First-principles data

crystal  space group  system  functional  remark  result
Ge(111) terminated with one Cl per outermost Ge atom  -  etch step (*Ge)3GeCl + Cl2(g) → (*Ge)2GeCl2 + *GeCl (Cl2 breaking the Ge-Ge back bond), in-plane supercell area: 1.25 nm2  rev-vdW-DF2//r²SCAN+rVV10  not checked against measurements  reactant adsorption energy before reaction (negative means binding) -0.15 eV
amorphous Si3N4 with 4.3 NH2 and 4.3 NH per nm²  -  N,N-dimethylaniline adsorbed, 1.16 nm² cell  transition-state theory on HSE06-D3(BJ)//r²SCAN+rVV10  not checked against measurements; one patch of a glass that a learned potential made; the reference surface relaxed to a lower form; the slab has a lower form  Arrhenius E_des for intact molecular desorption at 250 °C 0.78 eV; log10 of the rate coefficient for molecular desorption in s⁻¹ at 150 °C 8.1; log10 of the rate coefficient for molecular desorption in s⁻¹ at 250 °C 9.9; log10 of the rate coefficient for molecular desorption in s⁻¹ at 350 °C 11.1; log10 of the rate coefficient for molecular desorption in s⁻¹ at 450 °C 12.0
the reaction Al(N(CH3)2)2(Cp)* → Al(N(CH3)2)2* + (Cp)* on Al-terminated Al3Ta(110)  -  -  rev-vdW-DF2  this method puts whole depositions too far uphill  ΔE_rxn (species adsorbed separately) 0.10 eV
gas-phase dissociation Mo(NtBu)2(NH2)2⁺ → Mo(NtBu)2(NH2) + NH2⁺  -  -  ωB97M-V//ωB97X-D3(BJ)  not checked against measurements  D(0 K) 7.18 eV
bare monoclinic HfO2(-111)  -  etch step CCl4(g) → CCl3 (near the surface, with no covalent bond to it) + Cl (on 1 Hf), where the CCl3 is held as a cation (CCl4 breaking its C-Cl bond), 1.31 nm² cell  r²SCAN+rVV10  not checked against measurements  reactant adsorption energy before reaction (negative means binding) -0.85 eV; energy change from the separated reactants to the product 0.03 eV
amorphous In-Ga oxide (In:Ga = 1:2)  -  Ga atom (bonded to 5 O and 1 H; to 5 O without the defect; 1.84 Å from the defect) at an O vacancy holding one H (charge -1; as H on metal; the missing O was bonded to 2 In and 2 Ga; nearest metals Ga at 1.9 Å, Ga at 2.4 Å, In at 2.5 Å, In at 2.6 Å and In at 2.7 Å)  r2SCAN meta-GGA  such values missed their lab check; a learned potential made the glass; metals trap two of the electrons, and in HSE06 such forms are almost never as stable as charge +1  C_Q (e²qQ/h) of ⁷¹Ga -13.8 MHz; electric field gradient asymmetry parameter 0.76
free pair of neutral aluminum and ruthenium atoms  -  lowest-energy state found, μ > 0 for Ru(δ+) polarity  scalar-relativistic r²SCAN  -  dipole moment at R = 1.1 Å 2.26 D; dipole moment at R = 1.2 Å 1.79 D; dipole moment at R = 1.3 Å 1.13 D; dipole moment at R = 1.4 Å 1.15 D; dipole moment at R = 1.5 Å 0.65 D; dipole moment at R = 1.6 Å 0.49 D
clean TiN(100) surface  -  WCl5 adsorbed, 1.16 nm² periodic slab model  RPBE//r²SCAN+rVV10  not checked against measurements  adsorption energy for molecular (undissociated) adsorption, negative if favorable -3.22 eV
gaseous OsCp  -  name: (cyclopentadienyl)osmium  binary-encounter-Bethe (BEB) theory on Hartree-Fock orbitals with an ωB97M-V threshold  not checked against measurements; Hartree-Fock's electronic state may differ from DFT's; a structure keeps a stray imaginary mode  peak electron-impact TICS 17.2 Å²; electron ionization (EI) cross-section peak energy 68 eV
one N atom replacing one O atom in a-InGaZnO4 cooled at a rate of 3 K ps⁻¹  -  first coordination shell of the O site before defect formation: Ga 1.88 Å, Zn 2.02 Å, Zn 2.10 Å, In 2.29 Å  HISS  a learned potential made the glass; not checked against measurements, and a related check on crystals missed; a single hole may be bound too weakly; one site in one model; includes a lasting rearrangement of the glass  donor ionization energy (1+/0) 0.74 eV; (1+/0) charge transition level above the VBM 2.76 eV
the reaction cyclo[C(CH2CH3)(SiH2)CHCHCHCH]* → (EtCp)* + SiH2* on Si-terminated CoSi2(111)  -  -  harmonic transition-state theory on RPBE//rev-vdW-DF2  -  log10 k_fwd (s⁻¹) at 200 °C 7.9; log10 k_fwd (s⁻¹) at 300 °C 8.8; log10 k_fwd (s⁻¹) at 400 °C 9.5; 300 °C reverse rate constant per site at unit coverages, log10(k/s⁻¹) 4.3
gas-phase dissociative ionization e⁻ + Ta(NEt)I3 → TaI3⁺ + NEt + 2 e⁻  -  -  PBE0-D3(BJ)//ωB97X-D3(BJ)  not checked against measurements  thermodynamic threshold (T = 0 K) 13.17 eV
initially bare Si0.5Ge0.5(100), with buckled dimers (p(2×2)), after adsorbing 9.8 F per nm²  -  reaction 1/2 F2(g) → F(surface), 1.23 nm² cell  r²SCAN+rVV10  this method missed its lab check on metals; a rebuilt layer, which a real surface needn't reach; one random arrangement of the alloy  mean energy change of the reaction on going from zero to this coverage -4.52 eV; mean reaction energy between 8.2 nm⁻² and this coverage -4.45 eV
OH-terminated α-cristobalite SiO2(101) with 4.9 single Si-OH groups per nm²  -  band of the O-H stretch of weakly hydrogen-bonded OH bonded to Si (the higher in wavenumber of 2 such; one mode per cell) at the reacting site after the step Hf-O-H* + ZrCl4 → Hf-O-ZrCl3* + HCl (earlier: HfCl4 binds at O-H and loses Cl as HCl, then H2O replaces the grafted group's Cl with OH, releasing HCl (three times)), slab model with a cell area of 1.6 nm²  r²SCAN+rVV10  such values missed their lab check in r2SCAN+rVV10; the product may have lower forms  wave number (harmonic) 3694 cm-1; harmonic frequency ω of the deuterated analog (D for H) 2690 cm-1
hexagonal GaN  -  Pb at the Ga position, total magnetic moment 1 μB for q = 0 and 0 μB for q = -1  DD-r²SCAN  such values missed their lab check  Franck–Condon energy EFC in final charge state 0, from the ground-state geometry of initial charge state -1 0.69 eV; Huang–Rhys factor for lattice relaxation after the charge-state change -1 → 0, evaluated in charge state 0 14; accepting-mode phonon energy ħΩ for charge state 0, along the 0/-1 configuration coordinate 43 meV; Franck–Condon energy EFC in final charge state -1, from the ground-state geometry of initial charge state 0 0.59 eV; Huang–Rhys factor for lattice relaxation after the charge-state change 0 → -1, evaluated in charge state -1 13; accepting-mode phonon energy ħΩ for charge state -1, along the 0/-1 configuration coordinate 37 meV
surface reaction CHCHCHCH* + O* ⟶ CHCHCHC* + OH* on the Ru(0001) slab  -  -  harmonic transition-state theory on RPBE//rev-vdW-DF2  -  lg(kf/s⁻¹) at 200 °C, site-normalised, unit coverages -1.2; lg(kf/s⁻¹) at 300 °C, site-normalised, unit coverages 1.4; lg(kf/s⁻¹) at 400 °C, site-normalised, unit coverages 3.2; 300 °C reverse rate constant per site at unit coverages, log10(k/s⁻¹) 3.8
wurtzite AlN with Mg on 25% of the cation sites and Si on 25% of the cation sites  -  stress-free, one quasi-random Al24Mg12Si12N48 cell, single domain  DFT (PBEsol)  not checked against measurements  e33 1.54 C/m2; e31 -0.59 C/m2; e15 -0.31 C/m2; e31,f -1.10 C/m2
corundum (Al2O3)  -  C–vacancy complex (C_O–V_O), ground-state structure at each charge state q  HSE06 hybrid DFT  not checked against measurements  V_rel (q = 0) 8.2 Å³; strain derivative of the formation energy in charge state 0 under tensile biaxial strain in the (001) plane -129 meV/%; rate of change of the formation energy with uniaxial-stress tensile strain along [100], q = 0, lowest value over orientations -138 meV/%; strain sensitivity of the defect formation energy under [100] uniaxial tensile stress, signed maximum over orientations (q = 0) 27 meV/%
interstitially incorporated Ru in amorphous GeSe2  -  mean of per-cell minimum-energy sites  DD-PBE0 on r²SCAN geometries  not checked against measurements; a learned potential made the glass; the guest binds to a flaw of the glass in some cells; an electronic state is unsure  (2+/1+) charge transition level above the VBM 0.23 eV; (1+/0) charge transition level above the VBM 0.68 eV; acceptor ionization energy (0/1-) 1.44 eV
interstitial molecular N2 in amorphous In-Ga-Zn-O with In:Ga:Zn of 5:1:3  -  adjacent to a void, where the 0 charge state is an intact N2 molecule with one N coordinated to no cation and the other to Zn at 2.40 Å, EF at the conduction band edge, with respect to gaseous N2  DD-PBE0  a learned potential made the glass; not checked against measurements; without dispersion; one site in one model  E_f (q = 0) 1.87 eV
homonuclear pair of neutral gallium atoms in isolation  -  zero of energy at infinitely separated atoms, lowest electronic state obtained  scalar-relativistic PBE0  not checked against measurements  potential energy of interaction with the atoms 0.25 Å apart 9824.2 eV; potential energy of interaction with the atoms 0.3 Å apart 6465.2 eV; potential energy of interaction with the atoms 0.35 Å apart 4298.8 eV; potential energy of interaction with the atoms 0.4 Å apart 2917.4 eV; potential energy of interaction with the atoms 0.45 Å apart 2060.0 eV; potential energy of interaction with the atoms 0.5 Å apart 1505.3 eV
Sn-doped CaTiO3 perovskite (7 Sn replacing Ti per 8 f.u.)  -  stress-free crystal modeled by one SQS with P-1 symmetry, pseudocubic lattice constants a ≤ b ≤ c  DFT-LDA  the same calculation in r2SCAN+rVV10 missed its lab check  ω_soft (E ∥ a) 112 cm-1; wavenumber of the soft transverse optical phonon polarised along b 298 cm-1; soft-mode frequency ωs in the c direction 298 cm-1; a-axis soft-mode contribution normalized to the a-axis ionic dielectric constant 0.33; soft-mode share of the b-axis lattice permittivity 0.20; relative weight of the soft mode in the phonon part of the permittivity (E ∥ c) 0.17
wurtzite CdSe  P63mc  Ge at the Cd position  HSE06 hybrid DFT  this charge state isn't settled  d_min(Ge–Se), q = +2 2.40 Å; displacement of Ge from the lattice site in charge state +2 0.01 Å
wurtzite ZnO  P63mc  Fe at the Zn position, charge +1, spin 5/2, about C3v symmetry, nucleus: Fe with 4 O at 1.89 to 1.90 Å, part of the defect and with the most spin  PBEsol on HSE06 geometries  -  spin density integrated over the atom's Voronoi cell 3.935 electrons
H-terminated Si(110) (apart from the reaction site)  -  band of the bend of SiH bonded to three Si (4 modes per cell) at the reacting site before the step AsH3(g) → AsH2* + H* (at two bonded surface atoms (bare Si and bare Si)), slab model with a cell area of 1.3 nm²  r²SCAN+rVV10  not checked against measurements; this method's intensities are noisy on Si and Ge, and weak ones by twofold or more  absolute IR intensity A per cell (E-field perpendicular to the surface) 2.2 km/mol
the gas-phase reaction Co(acac)(CO)2 → Co(CO)2 + acac  -  acac: acetylacetonato  a collision-limit estimate on PBE0-D3(BJ)  not checked against measurements; a ground state's spin is unsure  log10 of an upper bound on the high-pressure rate constant in s⁻¹ at 200 °C -19.8; log10 of an upper bound on the high-pressure rate constant in s⁻¹ at 300 °C -13.0; log10 of an upper bound on the high-pressure rate constant in s⁻¹ at 400 °C -8.3
OH⁻ formation from Sn(OH)3 by gas-phase DEA with loss of neutral Sn(OH)2  -  -  PBE0-D3(BJ)//ωB97X-D3(BJ)  not checked against measurements  thermodynamic threshold (T = 0 K) 0.20 eV
polar o-HfO2 with 6.25% of the cations replaced by Cd and 3.12% of the O sites left vacant as compensation  -  fully relaxed, one Hf30Cd2O62 special quasirandom structure (SQS), single-domain, x_1 along the long axis and x_3 along P, with P referenced to fluorite  r2SCAN meta-GGA  not checked against measurements  piezoelectric modulus d33 -1.0 pm/V; piezoelectric modulus d31 -2.8 pm/V; piezoelectric modulus d32 -2.2 pm/V; piezoelectric modulus d15 -2.5 pm/V; piezoelectric modulus d24 5.9 pm/V; clamped-film piezoelectric coefficient d33,f along c -2.61 pm/V
gas-phase reaction BiH2(iBu) → BiH3 + Me2C=CH2  -  -  PBE0-D3(BJ)  not checked against measurements; a lower saddle may have been missed  one-step enthalpic barrier at 298 K 205.0 kJ/mol; entropy change from reactants to transition state at 298 K and 1 bar, one step 1 J/(mol K)
the reaction Ti(CH2)Cl3* → TiCl3* + CH2* on Si-terminated C49-TiSi2(021) (axes a < c < b)  -  -  optB88-vdW//rev-vdW-DF2  this method puts whole depositions too far uphill; the surface itself rearranges  ΔE_rxn (species adsorbed separately) -0.41 eV
gaseous MoMe5  -  name: pentamethylmolybdenum  ωB97X-D3(BJ)  -  shortest distance from the central molybdenum atom to a ligand carbon atom 2.072 Å; maximum Mo–C distance (central atom to ligand) 2.114 Å; smallest angle subtended at molybdenum by two bonded carbon atoms 80 deg; maximum C-Mo-C angle 132 deg
free pair of neutral rubidium and tungsten atoms  -  zero of energy at infinitely separated atoms, lowest electronic state obtained  scalar-relativistic ωB97M-V  not checked against measurements  potential energy of interaction with the atoms 0.8 Å apart 574.0 eV; potential energy of interaction with the atoms 0.9 Å apart 357.7 eV; potential energy of interaction with the atoms 1 Å apart 227.6 eV